[GGA-PBEsol] Mg2CdZnS4 (Cm): volume = 22.2 Å3/atom
[GGA-PBEsol] tetragonal CaPd₁₂Sn₃ (P4/mmm): elastic constant C33 = 203.3 GPa, elastic constant C44 = 77.82 GPa, Poisson's ratio (Voigt–Reuss–Hill average) = 0.343
[r²SCAN] ScAu₈Ag₂, (100) slab, thickness ≈ 14 Å, indices referred to the ordered cell, Li substituted for the outermost Ag: calculated Eg = 0.00 eV
[GGA-PBEsol] Sr2Sb2Te (I4/mmm), (100) surface, 8.6 Å film: calculated Eg^dir = 0.419 eV
[HSE] Ba2As (Fm-3m), (110) surface, 10.9 Å film: density of electronic states g(E) within roughly 0.2 eV on either side of the Fermi level = 0.566 states/eV per atom
[vdW-DF] tetragonal Ir₂RhAl₃ (P4/mmm), neutral point defect V_Rh, supercell size: 24 atoms: density of electronic states g(E) within roughly 0.4 eV on either side of the Fermi level = 0.253 states/eV per atom
[N12] orthorhombic IrGaAl₄ (Fddd), point defect Ru_Ir, 1 of 4 replaced: density of electronic states g(E) within roughly 0.4 eV on either side of the Fermi level = 0.337 states/eV per atom
[GGA-PBEsol] Rh2CoAl (P3m1): density of electronic states g(E) within roughly 0.2 eV on either side of the Fermi level = 1.060 states/eV per atom, Fermi-surface average of vF = 2.834 10⁵ m/s, DOS spin polarization near EF = 6.93 %, shear modulus (VRH average) = 116.9 GPa, VRH-averaged elastic modulus E = 298.0 GPa, elastic constant C11 = 397.5 GPa
[GGA-PBEsol] orthorhombic TaNb₂WP₄ (Pmm2), neutral point defect Nb_W, 32-atom cell, chemical potentials of the pure elements: E_f = -1.25 eV
[AM05] rhombohedral CaPd₄Ga₂Al (R3̄m), (101̄0) surface, t_film = 3.7 Å: calculated Eg = 0.00 eV
[r²SCAN] Ga3Al2N2P3 (Cm), As substituting for N (next to 2 Al and 2 Ga), 1 in 6: cell length a = 12.08 angstrom, b-axis length = 3.634 angstrom, lattice parameter c = 8.866 angstrom, average distance from the dopant site to its 4 nearest neighbors = 2.401 angstrom, change in cell volume per atom = 5.015 %
[r²SCAN+SOC] rhombohedral BaIrRh₂In₄ (R3̄m), (101̄0) surface, t_film = 6.5 Å: E_vac − EF = 3.67 eV